Within rev-vdW-DF2//r²SCAN+rVV10, the etch step (*O)2SiF2 + HF(g) → (*O)SiF3 + *OH (HF breaking the Si-O back bond) on α-quartz SiO2(0001) slab terminated with 9.7 fluorine atoms per nm² (computational cell spanning 1.44 nm² in the surface plane) (remark: r2SCAN+rVV10 missed its lab check on barriers) is found to have an E_act (adsorbed reactants → TS) of 1.08 eV, a TS energy relative to isolated reactants of 0.85 eV and a reverse activation energy of 0.85 eV.
The etch step (*Si)2(*SiH)SiF + HF(g) + H2O(g) → (*Si)2SiF2 + *SiH2 + H2O(g) (HF breaking the Si-Si dimer bond, with H2O as the proton's relay; biaxially strained by +2%) on Si(100)-(2×1), with one H on each dimer atom (1.23 nm² cell) was studied in HSE06-D3(BJ)//r²SCAN+rVV10 with a ωB97M-V cluster correction (remark: r2SCAN+rVV10 missed its lab check on barriers; a higher saddle may lie on the way; the saddle covers only part of the step), where its E_act (adsorbed reactants → TS) equals 1.03 eV, its TS energy relative to isolated reactants equals 0.29 eV and its reverse barrier from the adsorbed products equals 2.16 eV.